Computed values

RbCr2Te4 (R-3m) by r2SCAN+D4 => exfoliation energy per unit area 29.3 meV/Å^2, exfoliation energy excluding the vdW contribution 16.1 meV/Å^2
Mn<sub>2</sub>O<sub>2</sub>(TeO<sub>3</sub>) (P-1) by r2SCAN+U+rVV10 => exfoliation energy per unit area 37.8 meV/Å^2, exfoliation energy excluding the vdW contribution 20.5 meV/Å^2
LiSnP (P6<sub>3</sub>mc) by r2SCAN+rVV10 => exfoliation energy per unit area 38.3 meV/Å^2
Pd<sub>19</sub>Ga<sub>2</sub>Te<sub>30</sub>Br<sub>6</sub> (P-1) by r2SCAN+rVV10 => exfoliation energy per unit area 14.1 meV/Å^2
Cu<sub>3</sub>Si<sub>4</sub>O<sub>10</sub>(OH)<sub>2</sub> (P-1) by r2SCAN+U+rVV10 => exfoliation energy per unit area 15.9 meV/Å^2, exfoliation energy excluding the vdW contribution 2.6 meV/Å^2
HfTaSe<sub>4</sub> (P2/m) by r2SCAN+rVV10 => exfoliation energy per unit area 21.2 meV/Å^2
Sr2CuSi (R3m) by r2SCAN+rVV10 => exfoliation energy per unit area 53.2 meV/Å^2, exfoliation energy excluding the vdW contribution 45.4 meV/Å^2
ZrPo<sub>3</sub> (P2<sub>1</sub>/m) by r2SCAN+D4 => exfoliation energy per unit area 18.9 meV/Å^2, exfoliation energy excluding the vdW contribution 7.8 meV/Å^2
Tl11Nb8Se16 (R3m) by r2SCAN+rVV10 => exfoliation energy per unit area 34.7 meV/Å^2, exfoliation energy excluding the vdW contribution 18.6 meV/Å^2
Ba<sub>2</sub>FeO<sub>3</sub>I (P4/nmm) by r2SCAN+rVV10 => exfoliation energy per unit area 16.7 meV/Å^2, exfoliation energy excluding the vdW contribution 2.8 meV/Å^2
VTe3 (Cmcm) by r2SCAN+rVV10 => exfoliation energy per unit area 26.4 meV/Å^2
ZnMoTeO<sub>6</sub> (P2<sub>1</sub>2<sub>1</sub>2) by r2SCAN+D4 => exfoliation energy per unit area 28.8 meV/Å^2, exfoliation energy excluding the vdW contribution 14.8 meV/Å^2
Ti20S21 (Pmm2) by r2SCAN+rVV10 => exfoliation energy per unit area 34.3 meV/Å^2, exfoliation energy excluding the vdW contribution 10.2 meV/Å^2
V2O5 (P4/n) by r2SCAN+D4 => exfoliation energy per unit area 30.0 meV/Å^2
KSrCa3Co8GaGe7 (I4mm) by r2SCAN+rVV10 => exfoliation energy per unit area 31.5 meV/Å^2, exfoliation energy excluding the vdW contribution 23.5 meV/Å^2
LiTiV2F15 (R3c) by r2SCAN+U+rVV10 => exfoliation energy per unit area 15.1 meV/Å^2
1T''-NbTe<sub>2</sub> by r2SCAN+rVV10 => exfoliation energy per unit area 28.8 meV/Å^2, exfoliation energy excluding the vdW contribution 10.0 meV/Å^2
AlTa52Se27 (I4) by r2SCAN+D4 => exfoliation energy per unit area 6.6 meV/Å^2, exfoliation energy excluding the vdW contribution 2 meV/Å^2
NiPdTe<sub>3</sub> (P6<sub>3</sub>mc) by r2SCAN+rVV10 => exfoliation energy per unit area 42.9 meV/Å^2, exfoliation energy excluding the vdW contribution 20.7 meV/Å^2
GaAl2Te3 (Cmc21) by r2SCAN+D4 => exfoliation energy per unit area 11.5 meV/Å^2, exfoliation energy excluding the vdW contribution 2.8 meV/Å^2
RhTeBr (Pmmn) by r2SCAN+rVV10 => exfoliation energy per unit area 19.5 meV/Å^2
O3-CoO<sub>2</sub> by r2SCAN+U+rVV10 => exfoliation energy per unit area 22.5 meV/Å^2
P<sub>20</sub>S<sub>3</sub> (Pc) by r2SCAN+rVV10 => exfoliation energy per unit area 20.6 meV/Å^2
Cs<sub>7</sub>O<sub>2</sub>Te (I4/mmm) by r2SCAN+rVV10 => exfoliation energy per unit area 9.0 meV/Å^2
K<sub>4</sub>Ti<sub>9</sub>Sb<sub>6</sub>Te<sub>6</sub> (R-3m) by r2SCAN+rVV10 => exfoliation energy per unit area 34.7 meV/Å^2, exfoliation energy excluding the vdW contribution 28.2 meV/Å^2
V<sub>2</sub>OF<sub>8</sub> (Cc) by r2SCAN+U+rVV10 => exfoliation energy per unit area 16.0 meV/Å^2
RbTe<sub>3</sub> (Cmcm) by r2SCAN+rVV10 => exfoliation energy per unit area 19.6 meV/Å^2, exfoliation energy excluding the vdW contribution 5.7 meV/Å^2
UO2(SO4) (C2/m) by r2SCAN+rVV10 => exfoliation energy per unit area 11.9 meV/Å^2, exfoliation energy excluding the vdW contribution -0.40 meV/Å^2
Ca2FeO3I (P4/nmm) by r2SCAN+rVV10 => exfoliation energy per unit area 17.1 meV/Å^2, exfoliation energy excluding the vdW contribution 3.1 meV/Å^2
Ca<sub>4</sub>(SH)(OH)<sub>7</sub> (P3m1) by r2SCAN+rVV10 => exfoliation energy per unit area 20.7 meV/Å^2
Nb<sub>2</sub>S (P4/nmm) by r2SCAN+D4 => exfoliation energy per unit area 33.0 meV/Å^2, exfoliation energy excluding the vdW contribution 14.0 meV/Å^2
HfV<sub>3</sub>OF<sub>17</sub> (Pc) by r2SCAN+U+rVV10 => exfoliation energy per unit area 17.9 meV/Å^2